We ran LDA on Pd₃Te₂ [Cmcm, No. 63] and found that its density of states within about 0.2 eV of the Fermi level is 0.609 states/eV per atom.
We ran optB88-vdW on the (101) facet of Mg₂Sc₂Ir₄B [I4/mmm, No. 139] (d_slab = 4.7 Å) and found that its density of states within about 0.2 eV of the Fermi level is 0.570 states/eV per atom.
We ran r²SCAN on the (101̄0) facet of Zr₂In [P6₃/mmc, No. 194] (d_slab = 8.7 Å) and found that its density of states within about 0.2 eV of the Fermi level is 1.430 states/eV per atom.
We ran LDA on a (11-20) film of BaYZn2Ge2 (about 8 Å thick (on the ordered crystal's own axes)) and found that its density of states within about 0.2 eV of the Fermi level is 0.674 states/eV per atom.
We ran HISS+SOC on the (11-20) surface of Ta4ZnGaC2 [P-6m2] (6.2 Å film) and found that its density of states within about 0.2 eV of the Fermi level is 0.443 states/eV per atom.
We ran HSE06 on a (100) film of CaPd4In2 (about 8 Å thick (on the ordered crystal's own axes), with Tl for the outermost In) (remark: doubtful) and found that its density of states within about 0.2 eV of the Fermi level is 0.339 states/eV per atom.
We ran PBEsol on UFe₂CSi [Cmcm, No. 63] and found that its density of states within about 0.2 eV of the Fermi level is 1.248 states/eV per atom, its spin polarisation near the Fermi level is 18.31 % and its largest spin moment on one atom is 0.652 μB.
We ran PBEsol on the (110) surface of Sc4AgZn5 [P4/mmm] (9.3 Å film) and found that its density of states within about 0.2 eV of the Fermi level is 0.884 states/eV per atom.
When the (110) surface of Ru2Rh2NiAl5 [P4mm] (6.3 Å film) is calculated with HSE06, the density of states within about 0.2 eV of the Fermi level is 0.301 states/eV per atom.
When the (010) facet of VPd₆Cu₅ [Cmmm, No. 65] (d_slab = 17.5 Å) is calculated with PBEsol, the density of states within about 0.2 eV of the Fermi level is 0.561 states/eV per atom.
When WRu₃ [I4/mmm, No. 139] is calculated with PBEsol, the density of states within about 0.2 eV of the Fermi level is 0.823 states/eV per atom, the shear modulus (Hill average) is 182.4 GPa, the Young's modulus (Hill average) is 464.1 GPa, the elastic constant C11 is 494.0 GPa, the elastic constant C12 is 265.4 GPa and the elastic constant C13 is 259.0 GPa.
We ran BEEF-vdW on the (101̄1) facet of In [P6₃/m, No. 176] (d_slab = 8.2 Å) and found that its density of states within about 0.2 eV of the Fermi level is 0.421 states/eV per atom.